DFT results

- TlNi2S3 (R-3m, rhombohedral): r2SCAN+rVV10 net magnetic moment 0.0 μB per atom
- CaOsAsF (P4/nmm, tetragonal): r2SCAN meta-GGA net magnetic moment 0.0 μB per atom
- LiCdInS2 (P3m1, trigonal): r2SCAN meta-GGA mean electron effective mass 0.21 electron masses
- Na2Nb2Si3O12 (P2_13, cubic): r2SCAN meta-GGA computed band gap 4.0 eV
- barium metaniobate (R3m, rhombohedral): r2SCAN meta-GGA largest coupling of a longitudinal thickness vibration 32.3 %, largest longitudinal piezoelectric strain coefficient 24.5 pC/N, largest longitudinal piezoelectric stress coefficient 3.47 C/m², largest transverse coefficient e31,f of a clamped film 1.64 C/m², largest longitudinal piezoelectric voltage coefficient 97.4 mV m/N, largest harvesting figure e31,f²/ε 6.3 GPa
- Li2MgS2 (P-3m1, trigonal): r2SCAN meta-GGA formation energy -1.6 eV per atom
- BaNi2Ge2 (I4/mmm, tetragonal): r2SCAN, from the optical spectrum plasma energy of the free electrons 4.60 eV
- potassium acid carbonate (P1, triclinic): GGA-PBEsol volume 13 Å³ per atom